Simulation summary

With transition-state theory on ωB97M-V//r2SCAN+rVV10, we obtain for the reaction O-H* + Hf(MeCp)2Me(OMe) → O-Hf(MeCp)2(OMe)* + CH4 (Hf(MeCp)2Me(OMe) = methoxo(methyl)bis(methylcyclopentadienyl)hafnium) at a full inhibitor layer of trimethoxy(propyl)silane (bound by Si(nPr)(OMe)3 + H* → SiC5H13O2* + CH4O; 2.8 per nm²) on a-SiO2 slab with 4.1 surface OH per nm² (cell footprint 1.45 nm², gas pressure set to 10 Pa) (remark: not checked against measurements; a structure isn't fully relaxed; from a constrained structure, not a true saddle; one patch of a glass that a learned potential made; the slab has a lower form; with estimated vibrations) a log10 of the rate constant of the reaction from the adsorbed state in s⁻¹ (250 °C) of -25.7.